DFT-r2SCAN run on Cu2HgSiS4 [Pmn21], Te substituting for Hg, 1 in 4 finished: ΔE_sub = 2.16 eV
HSE06+D3(BJ) run on Pt4S3Se3Te2 [P1], Ga substituting for Pt (next to 5 S and 1 Se), 1 in 8 (remark: doubtful: it includes the strain energy of another functional's geometry) finished: ΔE_sub = -0.77 eV
SevenNet-0 (machine-learned potential) run on Mo3SnS7Te [P3m1, #156], Sc replacing Mo (site 1 of 3), substitution level 1/9 (remark: doubtful: it includes the strain energy of another functional's geometry) finished: ΔE_sub = -0.84 eV
DFT-r2SCAN run on ScNbPd14 [P4/mmm], Cd substituting for Pd (site 2 of 5), 1 in 28 finished: ΔE_sub = -1.17 eV
DFT-PBEsol run on Na2AgP [Cmcm, #63], Ca replacing Na, substitution level 1/16 finished: ΔE_sub = -0.65 eV
DFT-r2SCAN run on MgCd6Se3Te4 [R3m, #160], In replacing Cd (site 5 of 6), substitution level 1/18 finished: ΔE_sub = 0.82 eV
rVV10 run on Hf2Se3Te [P3m1, #156], As replacing Te (site 1 of 2), substitution level 1/8 finished: ΔE_sub = 0.85 eV
DFT-PBEsol run on Ru2Al3 [I4/mmm, #139], Fe replacing Al (next to 6 Al and 8 Ru), substitution level 1/15 finished: ΔE_sub = 1.61 eV
vdW-DF2 run on CdGa4P4S [Cm], Hg substituting for Ga (site 2 of 4), 1 in 12 (remark: doubtful: it includes the strain energy of another functional's geometry) finished: ΔE_sub = 1.92 eV
r2SCAN+rVV10 run on TiRhCoSn [F-43m, #216], In replacing Sn, substitution level 1/8 (remark: not the ground state) finished: ΔE_sub = 0.21 eV
DFT-PBEsol run on CaZnSi [P63/mmc], Cu substituting for Zn, 1 in 8 finished: ΔE_sub = 0.05 eV
DFT (LDA) run on roquesite (CuInS2), Bi replacing In, substitution level 1/8 (remark: doubtful: it includes the strain energy of another functional's geometry) finished: ΔE_sub = 1.76 eV
MACE-MPA-0+D3(BJ) (machine-learned potential) run on Hf2SnS5Se [P3m1, #156], P replacing Se, substitution level 1/4 finished: ΔE_sub = 1.79 eV
r2SCAN+SOC run on La2Ir4AlSn3 [P-4m2, #115], Cd replacing Al, substitution level 1/4 (remark: doubtful: it includes the strain energy of another functional's geometry) finished: ΔE_sub = 1.21 eV
DFT (LDA) run on In3P2Sb [Cm, #8], Ga replacing In (site 1 of 6), substitution level 1/18 (remark: doubtful: it includes the strain energy of another functional's geometry) finished: ΔE_sub = -0.01 eV
mBEEF run on TaNi6Ga [P4/mmm, #123], Nb replacing Ta, substitution level 1/4 (remark: doubtful: it includes the strain energy of another functional's geometry) finished: ΔE_sub = 0.29 eV